| crystal | symmetry | case | theory | remark | result |
|---|---|---|---|---|---|
| Co5Fe3 | Pmm2 | -1.6% (010) biaxial strain | PET-OMat-S (machine-learned potential) | - | mean atomic volume 9.8 Å3/atom |
| BiNiCoLa2 | Pbam | - | GGA-PBE | - | mean atomic volume 23.8 Å3/atom |
| ZrSi3O8 | P3 | lattice parameters set to TiSi3O8 values | GGA-PBE | - | calculated minimum direct energy gap 5.233 eV |
| TaScAs2Cl2 | P2/m | - | GGA-PBE | - | electronic density of states near the Fermi level (within about 0.2 eV) 0.398 states/eV per atom |
| ZnCdMgS3 | P3m1 | - | MACE-MPA-0 (machine-learned potential) | - | mean atomic volume 18.4 Å3/atom |
| 3C-GeC | - | [111] axis strained uniaxially by +1.2% | HSE06+D3(BJ)-ATM | - | calculated band gap 2.36 eV |
| ordered Hf0.5Zr0.5SiO4 | I-4m2 | - | PET-OMAD-S (machine-learned potential) | - | mean atomic volume 10.8 Å3/atom |
| SnHfSeS3 | - | freestanding sheet, -2% uniaxial strain along the shortest lattice vector | GGA-PBEsol | - | total energy per atom referenced to zero strain 3.798 meV/atom; uniaxial stress as force per unit width (positive for tension) -1.563 N/m |
| Sn2ZnNi | P-3m1 | -2% (0001) biaxial strain | DFT-LDA | doubtful | total energy per atom referenced to zero strain 10.32 meV/atom |
| Hf2Mo3C5 | R-3m | +3% biaxial strain in the (0001) plane, other dimensions held | PET-MAD-S 1.6 (machine-learned potential) | - | total energy per atom referenced to zero strain 39.39 meV/atom; ⟨σ_∥⟩ (tension positive) 18.00 GPa |
| ReMo2TiS8 | Imm2 | - | PBE+D3(BJ) | - | mean atomic volume 17.3 Å3/atom |
| Pb2CGe | Pmn21 | - | TPSS | doubtful: it includes the strain energy of another functional's geometry | enthalpy of formation 0.98 eV per atom |